{"formula": "Re substitutional at the Mo site of freestanding single-layer 2H-MoTe2", "xc": "HSE", "remark": "such sites, shapes and spins missed their lab check", "d(Re–Te) to the nearest neighbour at q = -1 [Å]": 2.61, "atomic charge of Re by Bader partitioning, total charge -1 [e]": 0.14}